DFT results

compound	symmetry	method	result
monoclinic Mo2Ta6Ti	C2/m	DFT-r2SCAN	Ti 3d partial density of states at the Fermi level per eV per Ti atom 0.99; Ta 5d partial density of states at the Fermi level per eV per Ta atom 0.87; Mo 4d partial density of states at the Fermi level per eV per Mo atom 0.61
tetragonal Ni2CoTa	P4/mmm	DFT-r2SCAN	Ni–Ni nearest-neighbor distance 2.52 Å; nearest-neighbour Ta–Co distance 2.52 Å